Simulation summary

Compound, Symmetry, Method, Density [g/cm³], Energy above competing phases [meV/atom], Cohesive energy [eV/atom], States at Fermi level [per eV per atom]
Y3AgN, Pm-3m, r2SCAN, 5.87, 71, 4.85, 0.64